First-principles data

Calculations on interstitially dissolved oxygen just under the stepped (211) face of iridium (the most weakly bound atom of an adsorbed layer of 9.6 O atoms/nm² (7 per cell), with the others left on the surface, most stable site up to 2.15 Å deep) with BEEF-vdW on rescaled rev-vdW-DF2 geometries (remark: the same calculation in rev-vdW-DF2 missed its lab check on pure metals; metastable, as a structure with another adatom moved lies lower) yield an E_rel with respect to O_ads of 1.71 eV.

With BEEF-vdW on rescaled rev-vdW-DF2 geometries, we obtain for subsurface interstitial O under the Si-terminated IrSi(011) surface (axes b < a < c, the most weakly bound atom of an adsorbed layer of 5.1 O atoms/nm² (4 per cell), with the others left on the surface, most stable site up to 2.15 Å deep) (remark: the same calculation in rev-vdW-DF2 missed its lab check on pure metals; the layer reconstructs the surface, and other reconstructions may be lower; a whole plane shifted sideways, so it may depend on the slab's size; metastable, as a structure with another adatom moved lies lower; reference state: metastable, as a structure with a displaced host atom lies lower) an E_rel with respect to O_ads of 1.10 eV.

Calculations on subsurface O_i beneath Al/Rh-terminated RhAl(110) (the most weakly bound atom of an adsorbed layer of 10.6 O atoms/nm² (8 per cell), with the others left on the surface, most stable site 2.15 to 4.3 Å deep) with rev-vdW-DF2 (remark: this method missed its lab check on pure metals; the layer reconstructs the surface, and other reconstructions may be lower; a whole plane shifted sideways, so it may depend on the slab's size) yield an E_rel with respect to O_ads of 3.60 eV.